Computed values

Task: estimate the r²SCAN result for W substituting for Sn in rock-salt SnTe (substitution level 1/16) (remark: doubtful).
Answer: substitutional energy 3.43 eV

Q: What does LDA give for Cu substituting for Mn in Mn2Rh3Sb (P-3m1) (substitution level 1/12) (remark: doubtful: it includes the strain energy of another functional's geometry)?
A: The substitutional energy is -0.63 eV.